Simulation summary

[PBEsol on HSE06 geometries] monoclinic zirconium dioxide [P21/c, no. 14], Cl–Ta defect pair (Cl_O–Ta_Zr), charge +1, spin 1/2, on the O site with 3 Zr at a mean 2.09 Å, about C1 symmetry, nucleus: Zr with 7 O at 2.04 to 2.32 Å, 4.0 Å from the atom with the most spin (remark: hardly checked against measurements for such a metal; the isotropic part is numerically unsure by about 3 MHz; the isotropic part lacks core polarization): ⁹¹Zr isotropic hyperfine coupling constant = 6.50 MHz